DFT results

lithium niobium chloride (LiNbCl₆) (R-3) was studied in SevenNet-l3i5 (machine-learned potential), where its formation energy equals -1.4 eV per atom.
In5P3As2 (I-4m2) was studied in PET-OMAD-S+D3(BJ) (machine-learned potential), where its formation energy equals -0.1 eV per atom.
Within DFT-r2SCAN, yttrium scandium aluminum nitride (YSc₃AlN₅) (Cm) is found to have a formation energy of -1.9 eV per atom.
tantalum titanium silicide (TaTiSi₂) (Pmmm) was studied in DFT-r2SCAN, where its formation energy equals -0.4 eV per atom.
Within AM05, NbW2Al (Fm-3m) is found to have a formation energy of 0.2 eV per atom.
In2GaSe3 (Immm) was studied in DFT-PBEsol (remark: doubtful: it includes the strain energy of another functional's geometry), where its formation energy equals -0.4 eV per atom.
Within rev-vdW-DF2, SnGeTe₄ (Cmc2₁) (remark: doubtful: it includes the strain energy of another functional's geometry) is found to have a formation energy of 0.0 eV per atom.
intermetallic MoCrNi₂ (P4/mmm) was studied in DFT-PBE (remark: doubtful), where its formation energy equals 0.1 eV per atom.